Computed values

| Crystal | Symmetry | Theory | Remark | Mixing enthalpy (reference states: Na and In, both in space group Im-3m) [meV per atom] |
|---|---|---|---|---|
| cubic NaIn | Pm-3m | LDA | doubtful | -90.20 |